DFT results

| Formula | Space group | Functional | Remark | Result |
|---|---|---|---|---|
| hexagonal AuHf3N2 | P63/mmc, No. 194 | r²SCAN | - | absorption of a small sphere in water (400 to 700 nm) 22 μm²/μm³; absorption of a small sphere in water (700 to 1350 nm) 4.7 μm²/μm³ |
| Bi4Po3S3 | R3m | r²SCAN+rVV10 | - | formation energy -0.30 eV per atom |
| orthorhombic HfTaC | Pnma, No. 62 | r²SCAN | - | interband ε2 (0.5 eV) 24; interband ε2 (0.75 eV) 27; interband ε2 (1 eV) 22; interband ε2 (1.25 eV) 22; interband ε2 (1.5 eV) 20; interband ε2 (2 eV) 18 |
| orthorhombic Mg3Pt2Ga | Ibam, No. 72 | r²SCAN | - | interband ε2 (3 eV) 6.7; interband ε2 (5 eV) 4.5 |
| Fr2PuO5 | P4/mmm | r²SCAN+rVV10 | - | nearest neighbours (Pu–O) 1.87 Å; nearest neighbours (Fr–O) 3.26 Å |
| monoclinic La6AsP3Se2 | C2/m, No. 12 | r²SCAN+rVV10 | - | volume 28.1 Å³ per atom |
| orthorhombic La5AgTi2O7S5 | Pnma, No. 62 | r²SCAN | - | mean Bader basin volume (Ag) 20.6 Å³; mean Bader basin volume (La) 19.2 Å³; mean Bader basin volume (Ti) 7.5 Å³; mean Bader basin volume (O) 13.3 Å³; mean Bader basin volume (S) 26.8 Å³ |
| DyPdAs | Pnma | r²SCAN | metallic, and in good metals electrons carry most of the heat | bulk over shear modulus 2.10; longitudinal sound speed 4.39 km/s; transverse sound speed 2.37 km/s; mean sound speed 2.64 km/s; Debye temperature 294 K; minimum lattice thermal conductivity 0.71 W/(m K) |
| monoclinic LiMn(CO3)(SO4) | P21, No. 4 | r²SCAN+U | - | net magnetic moment 0.00 μB per atom |
| Co2TaTe3 | P21/m | r²SCAN+rVV10 | - | states at the Fermi level 0.25 per eV per atom |
| hexagonal Sc4GaGeC2 | P-6m2, No. 187 | r²SCAN | - | quadrupole coupling size (Ge) 134 MHz; highest NQR line (Ge) 22.4 MHz; field gradient Vzz (C) 0.49 ×10²¹ V/m²; field gradient's asymmetry (C) 0.00 |
| orthorhombic BaSrMgAsP | Cmc21, No. 36 | r²SCAN+rVV10 | - | electrons per atom (filled shells, Ba 5p) 6.0; band centre from the valence band top (filled shells, Ba 5p) -13.13 eV; electrons per atom (filled shells, As 4s) 1.8; band centre from the valence band top (filled shells, As 4s) -9.42 eV; electrons per atom (filled shells, As 4p) 5.0; band centre from the valence band top (filled shells, As 4p) -1.32 eV |